DFT results

formula & symmetry & system & functional & remark & result \\
\hline
GaInAs$_2$ & - & (110)-oriented film, thickness ~8 Å, P replacing the outermost As atoms & HSE & - & electron affinity 3.77 eV \\
Al$_2$Cu$_3$Ti$_5$ & P3m1 & neutral Cu vacancy (site 1 of 3), 40 atoms per supercell & r²SCAN & - & mean outward shift of the defect site's first shell of neighbours -0.030 Å; largest shift of a host atom 0.144 Å \\
Al$_3$Cr & I4/mmm & Fe atom occupying a Cr lattice site, substituted fraction x = 1/8 & GGA-PBEsol & - & substitution energy -0.21 eV \\
Ti4ZnN2 & Cmcm & neutral Zn vacancy, 42-atom cell & HSE & - & density of states within about 0.4 eV of the Fermi level 0.326 states/eV per atom \\
VSe$_2$ & P-6m2 & nanosheet, N = 2 layers & SCAN+rVV10 & - & ionization potential 5.59 eV \\
Al$_3$Ga$_2$P$_5$ & C2 & Ge atom occupying an Al lattice site (site 2 of 2), substituted fraction x = 1/9 & HSE & - & calculated widest gap near the Fermi level 2.190 eV; calculated gap between filled and empty levels 0.000 eV \\
Sn$_2$GaAu$_2$ & Cmc2$_1$ & (0 1 0) face, 19.4-Å-thick slab & MGGAC & - & calculated band gap 0.00 eV \\
Pt2Co3Ru3Al8 & I4/mmm & - & r²SCAN & - & density 8.825 g/cm³; mean distance to the nearest neighbour 2.516 Å; lattice constant a 4.178 Å; lattice constant c 23.42 Å; mean distance from Co to its 8 nearest neighbours 2.523 Å; mean distance from Ru to its 8 nearest neighbours 2.523 Å \\
Ir$_3$Mn & Pm-3m & (1 1 1) face, 6.5-Å-thick slab & MACE-MPA-0 (machine-learned potential) & - & surface energy 2.33 J/m2 \\
CoSc$_5$ & P-1 & - & r²SCAN & - & lattice constant a 3.276 Å; lattice constant b 5.780 Å; lattice constant c 7.692 Å; density 3.635 g/cm³; mean distance to the nearest neighbour 2.767 Å; mean distance from Co to its 8 nearest neighbours 2.711 Å \\
MgCuP & P63mc & (11-20) surface, 3.9 Å film & vdW-DF2 & - & ionization potential 4.54 eV \\
Pd$_3$VTe$_8$ & C2/m & P atom occupying a Te lattice site (site 1 of 3), substituted fraction x = 1/24 & GGA-PBEsol & not the ground state & substitution energy 0.65 eV \\